## CrTi3S6 in P-31c
r²SCAN results
plasma frequency: 2.01 eV
rms Fermi velocity: 2.64 ×10⁵ m/s
resistivity times mean free path: 33.4 ×10⁻¹⁶ Ω m²
lowest plasma frequency: 0.93 eV
highest plasma frequency: 2.37 eV
resistivity times mean free path along best axis: 24.4 ×10⁻¹⁶ Ω m²

## FeTi4V in C2/m
r²SCAN results
plasma frequency: 2.79 eV
rms Fermi velocity: 2.40 ×10⁵ m/s
resistivity times mean free path: 16.2 ×10⁻¹⁶ Ω m²
lowest plasma frequency: 2.21 eV
highest plasma frequency: 3.24 eV
resistivity times mean free path along best axis: 11.9 ×10⁻¹⁶ Ω m²

## RhZn4 in I4/m
r²SCAN results
plasma frequency: 5.96 eV
rms Fermi velocity: 7.72 ×10⁵ m/s
resistivity times mean free path: 10.9 ×10⁻¹⁶ Ω m²
lowest plasma frequency: 5.88 eV
highest plasma frequency: 6.11 eV
resistivity times mean free path along best axis: 10.3 ×10⁻¹⁶ Ω m²

## Cl6CoTl3 in Cmc2_1
r2SCAN+U+rVV10 results
plasma frequency: 0.75 eV
rms Fermi velocity: 1.21 ×10⁵ m/s
resistivity times mean free path: 121 ×10⁻¹⁶ Ω m²
lowest plasma frequency: 0.59 eV
highest plasma frequency: 0.99 eV
resistivity times mean free path along best axis: 71.5 ×10⁻¹⁶ Ω m²

## AlGa3Hf3 in Cmcm
r²SCAN results
plasma frequency: 3.59 eV
rms Fermi velocity: 4.46 ×10⁵ m/s
resistivity times mean free path: 17.7 ×10⁻¹⁶ Ω m²
lowest plasma frequency: 3.42 eV
highest plasma frequency: 3.67 eV
resistivity times mean free path along best axis: 16.4 ×10⁻¹⁶ Ω m²

## Se4TiZr in P2/m
r2SCAN+rVV10 results
plasma frequency: 0.23 eV
rms Fermi velocity: 1.98 ×10⁵ m/s
lowest plasma frequency: 0.14 eV
highest plasma frequency: 0.27 eV

## Mg2Ir5ZnB2 in P4/mbm
r²SCAN results
plasma frequency: 5.34 eV
rms Fermi velocity: 7.01 ×10⁵ m/s
resistivity times mean free path: 12.7 ×10⁻¹⁶ Ω m²
lowest plasma frequency: 4.02 eV
highest plasma frequency: 7.28 eV
resistivity times mean free path along best axis: 7.15 ×10⁻¹⁶ Ω m²

## BiInO2 in P6_3/mmc
r²SCAN results
plasma frequency: 6.46 eV
rms Fermi velocity: 14.3 ×10⁵ m/s
resistivity times mean free path: 17.2 ×10⁻¹⁶ Ω m²
lowest plasma frequency: 2.74 eV
highest plasma frequency: 7.67 eV
resistivity times mean free path along best axis: 12.5 ×10⁻¹⁶ Ω m²

## CoSc2Si3 in Cm
r²SCAN results
plasma frequency: 3.19 eV
rms Fermi velocity: 3.28 ×10⁵ m/s
resistivity times mean free path: 17.3 ×10⁻¹⁶ Ω m²
lowest plasma frequency: 2.71 eV
highest plasma frequency: 3.45 eV
resistivity times mean free path along best axis: 15.0 ×10⁻¹⁶ Ω m²

## ZrTi2Ru3 in P4/mmm
r²SCAN results
plasma frequency: 4.51 eV
rms Fermi velocity: 7.11 ×10⁵ m/s
resistivity times mean free path: 17.5 ×10⁻¹⁶ Ω m²
lowest plasma frequency: 4.40 eV
highest plasma frequency: 4.56 eV
resistivity times mean free path along best axis: 17.5 ×10⁻¹⁶ Ω m²

## As4Pt4Sr3 in Pmmm
r²SCAN results
plasma frequency: 3.02 eV
rms Fermi velocity: 4.36 ×10⁵ m/s
resistivity times mean free path: 27.1 ×10⁻¹⁶ Ω m²
lowest plasma frequency: 2.45 eV
highest plasma frequency: 3.66 eV
resistivity times mean free path along best axis: 18.6 ×10⁻¹⁶ Ω m²

## C2Mo2Ti in C2/c
r²SCAN results
plasma frequency: 3.72 eV
rms Fermi velocity: 3.83 ×10⁵ m/s
resistivity times mean free path: 14.2 ×10⁻¹⁶ Ω m²
lowest plasma frequency: 3.34 eV
highest plasma frequency: 4.23 eV
resistivity times mean free path along best axis: 12.1 ×10⁻¹⁶ Ω m²

## Ga3Ni2 in P-3m1
r²SCAN results
plasma frequency: 5.54 eV
rms Fermi velocity: 7.76 ×10⁵ m/s
resistivity times mean free path: 13.4 ×10⁻¹⁶ Ω m²
lowest plasma frequency: 4.60 eV
highest plasma frequency: 5.95 eV
resistivity times mean free path along best axis: 11.7 ×10⁻¹⁶ Ω m²

## Hf4MgPd15 in P4/mmm
r²SCAN results
plasma frequency: 3.35 eV
rms Fermi velocity: 5.99 ×10⁵ m/s
resistivity times mean free path: 28.6 ×10⁻¹⁶ Ω m²
lowest plasma frequency: 2.91 eV
highest plasma frequency: 3.55 eV
resistivity times mean free path along best axis: 23.9 ×10⁻¹⁶ Ω m²

## Ba7N2Sn3 in Cmmm
r²SCAN results
plasma frequency: 0.98 eV
rms Fermi velocity: 3.42 ×10⁵ m/s
resistivity times mean free path: 185 ×10⁻¹⁶ Ω m²
lowest plasma frequency: 0.55 eV
highest plasma frequency: 1.20 eV
resistivity times mean free path along best axis: 130 ×10⁻¹⁶ Ω m²

## AuC2InZr4 in P-6m2
r²SCAN results
plasma frequency: 3.42 eV
rms Fermi velocity: 4.16 ×10⁵ m/s
resistivity times mean free path: 20.1 ×10⁻¹⁶ Ω m²
lowest plasma frequency: 1.59 eV
highest plasma frequency: 4.04 eV
resistivity times mean free path along best axis: 15.0 ×10⁻¹⁶ Ω m²